AlPt2Mg (space group P4/mmm, #123) by DFT (r2SCAN) => density of states within about 0.2 eV of the Fermi level 0.267 states/eV per atom, mean Fermi velocity 7.742 10⁵ m/s
Co2KS2 (space group I4/mmm, #139) by WC => density of states within about 0.2 eV of the Fermi level 0.850 states/eV per atom, spin polarisation near the Fermi level -38.21 %
Al2NbZr3C2 (space group P3m1, #156) by DFT-PBEsol => density of states within about 0.2 eV of the Fermi level 0.378 states/eV per atom, shear modulus (Hill average) 99.62 GPa, Young's modulus (Hill average) 242.7 GPa, elastic constant C11 276.5 GPa, elastic constant C12 70.80 GPa, elastic constant C13 88.98 GPa
Al3Cu2CoTaScLi (space group Pm, #6) by BEEF-vdW => density of states within about 0.2 eV of the Fermi level 0.759 states/eV per atom
Co2SrO3 (space group Cmmm, #65) by r²SCAN+SOC => density of states within about 0.2 eV of the Fermi level 0.436 states/eV per atom, largest orbital moment on one atom, in size 0.073 μB
manganese selenide (MnSe) (space group P6_3/mmc, #194) by PBEsol+SOC (remark: not the ground state) => density of states within about 0.2 eV of the Fermi level 0.787 states/eV per atom, largest spin moment on one atom 3.585 μB, largest orbital moment on one atom, in size 0.022 μB, mean Fermi velocity 3.239 10⁵ m/s
Rh5Hf (space group Cmmm, #65), same cell size and shape as TiRh5 by DFT-PBEsol => density of states within about 0.2 eV of the Fermi level 1.047 states/eV per atom
Rh5Sn3 (space group Cmmm) by WC => density of states within about 0.2 eV of the Fermi level 0.564 states/eV per atom
NiPtCo4 (space group P-6m2, #187) by r²SCAN+rVV10 => density of states within about 0.2 eV of the Fermi level 0.575 states/eV per atom, spin polarisation near the Fermi level -51.21 %, largest spin moment on one atom 1.999 μB, orbital moment of the most magnetic element 0.074 μB
Ru2Ta (space group P6_422, #181), P = 2 GPa by DFT (r2SCAN) => density of states within about 0.2 eV of the Fermi level 1.147 states/eV per atom
Ga2NiHf6 (space group P-62m, #189), -1.5% strain along the [0001] axis, no transverse cell relaxation by DFT (LDA) => density of states within about 0.2 eV of the Fermi level 1.043 states/eV per atom
GaIn4N4As (space group I-4m2, #119) by DFT-PBEsol => density of states within about 0.2 eV of the Fermi level 0.157 states/eV per atom, shear modulus (Hill average) 30.77 GPa, Young's modulus (Hill average) 84.77 GPa, elastic constant C11 166.3 GPa, elastic constant C12 85.33 GPa, elastic constant C13 98.51 GPa